Computed values

Within r²SCAN, Zn3Pd2Ba (No. 63) is found to have a real part of the dielectric function at 633 nm of -7.7 and an imaginary permittivity ε″ at 633 nm of 16.

Ru2LaSiP (No. 107) was studied in r²SCAN, where its C11 equals 298 GPa, its C12 equals 117 GPa, its C13 equals 73.2 GPa, its C33 equals 131 GPa, its C44 equals 91.1 GPa and its C66 equals 137 GPa.

Within r²SCAN, SnPtMgCa (No. 36) is found to have an average volume per atom of 22.2 Å³/atom.

USr2K3O6 (No. 12) was studied in r2SCAN+U, where its O 2p orbital occupancy per atom equals 5.0 and its barycentre of the filled part of the O 2p band referenced to the valence band edge E_v equals -2.53 eV.

Mn4Cu3O12 (No. 204) was studied in HSE, where its calculated lowest direct bandgap equals 0.95 eV.

Ra2YBiO6 (Fm-3m) was studied in r²SCAN, where its r2SCAN-calculated gap in the absence of spin-orbit effects equals 2.58 eV.

Within r²SCAN, Ga4Cu3Ca (No. 123) is found to have a V_zz at the Ca nucleus of 2.24 ×10²¹ V/m², a Ca-site field-gradient asymmetry parameter of 0.00, a magnitude of C_Q(Ca) of 2.21 MHz, a max. NQR freq. (Ca) of 0.474 MHz, a V_zz at the Ga nucleus of -1.96 ×10²¹ V/m² and a Ga-site field-gradient asymmetry parameter of 0.78.

Within r²SCAN, NiPd4Ag (P4/mmm) is found to have a density of electronic states at ε_F of 0.61 per eV per atom.

elpasolite YbNaCs2Br6 was studied in r2SCAN+rVV10, where its magnetic moment equals 0.00 Bohr magnetons per atom.

Within r2SCAN+rVV10, NiSr4 (No. 64) is found to have an optical reflectivity R at 450 nm of 62 %, an optical reflectivity R at 550 nm of 62 %, an optical reflectivity R at 633 nm of 64 % and an optical reflectivity R at 650 nm of 64 %.

Within r²SCAN, TaCr3Ag2S8 (No. 1) is found to have a magnitude of m_s(Cr) with SOC of 2.69 Bohr magnetons.

Within r2SCAN with spin–orbit coupling, Bi4Sr8OF2 (No. 139) is found to have a VB spin splitting of 0.00 meV, a valence-band spin-splitting coefficient α of 0.00 eV Å, a CB spin splitting of 0.00 meV and a conduction-band spin-splitting coefficient α of 0.00 eV Å.

Within r²SCAN, Sc3VO (P4/mmm) is found to have an optical reflectivity R at 450 nm of 45 %, an optical reflectivity R at 550 nm of 47 %, an optical reflectivity R at 633 nm of 47 % and an optical reflectivity R at 650 nm of 49 %.

ZnCaRbF6 (No. 74) was studied in r²SCAN, where its closest Zn–F contact distance equals 1.87 Å, its closest Ca–F contact distance equals 2.20 Å and its closest Rb–F contact distance equals 2.75 Å.

Within r²SCAN, Ru5ZrHf4 (No. 123) (remark: metallic, and in good metals electrons carry most of the heat) is found to have a ratio of bulk modulus to shear modulus of 1.97, a longitudinal speed of sound of 5.18 km s⁻¹, a transverse speed of sound of 2.85 km s⁻¹, a v_m of 3.18 km s⁻¹, a Debye temperature of 369 K and a lower limit of lattice thermal conductivity of 0.92 W/m·K.

Within r²SCAN, GaNa2Rb3F9 (No. 164) is found to have a density of electronic states at ε_F of 0.26 per eV per atom.